formula  case  theory  remark  result
HBr on the unpassivated (111) face of bixbyite-phase Y₂O₃  0.52 intact molecules per nm²  r2SCAN+rVV10  at best metastable, as a reacted form is lower in r2SCAN+rVV10  length of the shortest adsorbate-to-surface Br-Y bond 3.25 Å; largest Br-H bond length change upon adsorption 0.014 Å
an extra Rh atom in amorphous W39Si23N38  relaxed from the largest voids, mean over sites  RPBE on r2SCAN geometries  not checked against measurements; a learned potential made the glass; the glass settled further at some sites  formation energy with μ_Rh = E(bulk Rh) -0.06 eV